{"formula": "surface obtained by adding 13.7 S atoms per nm² to bare Cu(111)", "case": "recoil ejection of S from the surface, PKA: outermost S with 4 S–Cu bonds to the surface, direction: outward normal, cell: 0.66 nm², temperature: 0 K", "xc": "DFT (r2SCAN)", "pre-kick mean S-Cu bond length to the surface [angstrom]": 2.23, "Bader charge on the kicked S atom before the kick [e]": -0.69, "pre-recoil average Bader net charge of the copper atoms bonded to it [e]": 0.38}